LAK predicts that ZrSi2 (Cmcm) (r2SCAN structure, axes c < a < b) has a mean Fermi velocity of 7.03 ×10⁵ m/s.

DD-RSH-CAM gives nickel at an interstitial site in t-hafnium oxide (remark: a further charge may be stable; a lower state may be missing; this method missed its lab check) a highest stable charge of 4 e and a lowest stable charge of -2 e.

HSE06 on r2SCAN+rVV10 geometries predicts that Ta in place of Hf paired with N in place of O at the 180° domain wall on (010) in polar orthorhombic (Pca21) Hf0.5Zr0.5O2 (X$_{2}$^- mode changes sign across the DW, polar layers unshifted (locally Pbca), [001] layered cation ordering, q = 0, pair at (0, 0, 0) and (0.25, -0.25, 0.25) in the nonpolar reference cell, O_3c site, 1 pair/53 Å² of DW, DW motion by O shifts across the cation plane) (remark: not checked against measurements) has a barrier for the wall to step through the defect (easier direction) of 0.874 eV, a barrier for the wall to step through the defect (harder direction) of 0.987 eV, a highest overall climb for the wall to pass the defect (easier direction) of 0.939 eV, a highest overall climb for the wall to pass the defect (harder direction) of 0.987 eV and a barrier for the same area of wall without the defect of 0.849 eV.

ωB97M-V//ωB97X-D3(BJ) predicts that the product complex of the gas-phase ligand exchange Cu(iPr-amd) + Zn(C2H5)2 → Cu(C2H5) + Zn(iPr-amd)(C2H5) (singlet; iPr-amd: N,N'-diisopropylacetamidinate) (remark: not checked against measurements) has an enthalpy at 298 K relative to the separated reactants of -182.2 kJ/mol.

one-shot HSE06 on r2SCAN+rVV10 orbitals and geometries gives a freestanding (101)-oriented rutile TiO$_{2}$ (P42/mnm) film 6 cation layers thick (2×1 supercell, 3 H$_{2}$O adsorbed on each surface per 50 Å² cell) (remark: not checked against measurements; sensitive to the arrangement of H) a change in ionisation energy from the bare film (from the bulk band edge, mean of both faces) of -0.69 eV.

r2SCAN gives planar-constrained hexagonal h-AlN with 16.7% of the cations replaced by Mg and 8.33% by Ta (epitaxially strained to the (0001) plane of the wurtzite phase at +1% biaxial strain, single Al$_{36}$Mg$_{8}$Ta$_{4}$N$_{48}$ SQS) (remark: not checked against measurements) a lattice constant a of 3.216 Å and a lattice constant c of 4.393 Å.

PBE0-D3(BJ) gives the gas-phase reaction BiCl3 + HF → BiFCl2 + HCl (remark: not checked against measurements) a reaction enthalpy at 298 K of 36.2 kJ/mol and a reaction entropy at 298 K and 1 bar of 12 J/(mol K).

optB88-vdW//rev-vdW-DF2 predicts that dissociation of adsorbed cyclo[C(CH(CH$_{2}$)$_{2}$)CCHC(CH$_{3}$)(O)CCH] into cyclo[C(CH(CH)(CH$_{2}$))CCHC(CH$_{3}$)(O)CCH]* and H* on Ru(10$\bar{1}$5) (remark: not checked against measurements) has a reaction energy (each species adsorbed separately) of -0.37 eV.

RPBE//rev-vdW-DF2 predicts that TaI(ads) + H(ads) → Ta(ads) + HI(ads) on Al-terminated Al$_{3}$Ta(110) (remark: a lower minimum lies just before the saddle) has an activation barrier from the separately adsorbed reactants of 1.96 eV.

DD-RSH-CAM gives potassium substituting for zinc in ZnInGaO$_{4}$ (indium gallium zinc oxide) (R3m, #160) (remark: a lower state may be missing; the host's gap may be too wide; this method missed its lab check) a transition level above valence band (0/-1) of 2.05 eV and a transition level below conduction band (0/-1) of 2.42 eV.

HSE06 + Boltzmann transport with a constant relaxation time predicts that SrPdGa3 (Cmcm) (r2SCAN structure, axes c < a < b) (remark: the same calculation in r2SCAN missed its lab check on Hall coefficients for a constant mean free path; a component's sign depends on the scattering that is assumed) has an ordinary weak-field Hall coefficient at 295 K (negative if electron-like) (field along a) of 2.06 ×10⁻¹⁰ m³/C, an ordinary weak-field Hall coefficient at 295 K (negative if electron-like) (field along b) of -0.128 ×10⁻¹⁰ m³/C, an ordinary weak-field Hall coefficient at 295 K (negative if electron-like) (field along c) of -2.01 ×10⁻¹⁰ m³/C and an ordinary weak-field Hall coefficient at 295 K (negative if electron-like) (averaged over directions) of -0.026 ×10⁻¹⁰ m³/C.

r2SCAN gives the 21 non-hydroxyl O atoms (those within 4 Å of the defect) at an O vacancy holding two H (charge +2; as one H on metal and a hydroxyl; the missing O was bonded to 2 In and 2 Zn; nearest metals Zn at 1.8 Å, Zn at 2.3 Å, In at 2.5 Å, In at 2.6 Å and Zn at 2.8 Å) in non-crystalline In-Zn oxide of metal composition In:Zn = 1:3 (remark: not checked against measurements; a learned potential made the glass; without the cell's charged background, about 0.2 eV higher per unit of positive charge) a mean initial-state O 1s binding-energy shift (relative to the same atoms without the defect) of 0.11 eV.

r2SCAN+rVV10 predicts that the reaction [C4H9N]H* + RuO4 → [C4H9N]ORuO2(OH)* at a full inhibitor layer of butylamine (bound by BuNH2 → C4H10N* + ½ H2; 6.1 per nm²) on bare Cu(111) surface (1.48 nm² supercell) (remark: not checked against measurements) has a reaction energy (from the separated reactants to the adsorbed products) of -1.22 eV.

r2SCAN with HSE06 band edges gives silver substituting for aluminum in CuAu-ordered Ga$_{0.5}$Al$_{0.5}$As (atomically ordered alloy) (remark: less sure for a partly filled d or f shell) a transition level above valence band (0/-1) of 0.37 eV, a transition level below conduction band (0/-1) of 1.48 eV, a transition level above valence band (-1/-2) of 0.93 eV and a transition level below conduction band (-1/-2) of 0.91 eV.

transition-state theory on optB88-vdW//r2SCAN+rVV10 predicts that bis(ethylcyclopentadienyl)ruthenium adsorbed on a full inhibitor layer of (dimethylamino)trimethylsilane (bound by SiMe3(NMe2) → SiC5H14N* + ½ H2; 2.0 per nm²), less one molecule per cell, on bare W(110) surface (1.48 nm² supercell, gas pressure 10 Pa) (remark: not checked against measurements; with estimated vibrations) has a log10 of the equilibrium fractional coverage by the intact molecule, ignoring reactions (250 °C) of -0.2.

r2SCAN+rVV10 with PBEsol's Born charges and ε∞ gives rutile TiO$_{2}$ with 1 Ti replaced by Al and 1 by Ta in a supercell of 8 formula units (most stable configuration considered, (110) epilayer with +2% biaxial strain, P1 symmetry, undistorted rutile axes ordered so that a ≤ b, one domain, fixed cell, 0 K) (remark: this method missed its lab check; for one orientation of the dopants; seems to include a switch that may be irreversible; the cell is polar, so this may be a frozen ferroelectric's response; undoped rutile TiO2 comes out much too soft) a permittivity between fields of ±1 MV/cm (normal to the film) of 162, a polarization induced by 1 MV/cm (normal to the film, in the stiffer sense) of 10.54 μC/cm² and an energy density stored at 1 MV/cm (normal to the film, in the stiffer sense) of 4.77 J/cm³.

r2SCAN+rVV10 gives a free-standing (110) film of 8 cation layers cut from polar orthorhombic (Pca21) Hf0.5Zr0.5O2 (polar axis c, Hf and Zr in alternate planes, with 3 HF taken up on each face per 37 Å² cell) (remark: not checked against measurements) a mean bond length of OH bound to 3 cations (at the surface) of 2.27 Å, a mean Bader charge of OH bound to 3 cations (at the surface) of -0.67 e, a mean bond length of H2O bound to 1 cation (at the surface) of 2.24 Å and a mean Bader charge of H2O bound to 1 cation (at the surface) of 0.05 e.

transition-state theory with Eckart tunneling on ωB97M-V//ωB97X-D3(BJ) gives the gas-phase proton-transfer reaction MoO$_{2}$Cl$_{2}$ + HCOOH → MoO$_{2}$(HCOO)Cl + HCl (remark: this method missed its lab check on rates) a log10 of the rate constant in cm³ molecule⁻¹ s⁻¹ (100 °C, high-pressure limit) of -18.6, a log10 of the rate constant in cm³ molecule⁻¹ s⁻¹ (200 °C, high-pressure limit) of -17.7, a log10 of the rate constant in cm³ molecule⁻¹ s⁻¹ (300 °C, high-pressure limit) of -17.2 and a log10 of the rate constant in cm³ molecule⁻¹ s⁻¹ (400 °C, high-pressure limit) of -16.7.

ωB97M-V//ωB97X-D3(BJ) predicts that gaseous NH (name: imidogen) has a N 2p share of the orbital emptied by vertical ionization of 99 % and a root-mean-square radius of the orbital emptied by vertical ionization of 0.9 Å.

r2SCAN + Landauer transport gives the asymmetric 48.9° grain boundary (1 -4 0)/(-10 -2 7) (Σ51) in L12 Al3Lu (remark: this method missed its lab check on pure metals' clean boundaries; a form of nearly equal energy has another resistance) a specific resistance of 1.95 fΩ m², a mean electron reflection probability (incident from the (1 -4 0) grain) of 53.1 %, a mean electron reflection probability (incident from the (-10 -2 7) grain) of 52.3 % and a Landauer conductance per area of 0.2700 ×10¹⁵ S/m².

dielectric-dependent range-separated hybrid r2SCAN predicts that substitutional As on the B site (As_B) in freestanding monolayer h-BN (remark: the conduction band edge is a weakly bound state; such values missed their lab check) has a transition level below conduction band (+1/0) of 6.97 eV.

r2SCAN-D4//PBE0-D3(BJ) gives the gas-phase reaction Al(iPr-amd)(CH3)2 → Al(CH3)2 + iPr-amd (iPr-amd: N,N'-diisopropylacetamidinate) (remark: not checked against measurements) a reaction enthalpy at 298 K of 483.8 kJ/mol.

ωB97M-V//ωB97X-D3(BJ) gives the reactant complex of the gas-phase reaction Ru(C2H5)Cp(CO) + cyclo[NHSiH2NHSiH2] → RuH(cyclo[NSiH2NHSiH2])(C2H5)Cp(CO) (singlet; second reactant: a molecular model of a silazane ring of two Si; surface modeled: silicon nitride) (remark: not checked against measurements; a structure keeps a stray imaginary mode) an enthalpy at 298 K relative to the separated reactants of -106.1 kJ/mol.

ωB97X-D3(BJ) predicts that the transition state of the gas-phase ligand exchange SiH2I2 + Al(C2H5)3 → SiHI2CH2CH3 + AlH(C2H5)2 (singlet path) has a Al-H distance (forming bond) of 1.72 Å and a Al-H Mayer bond order (forming bond) of 0.37.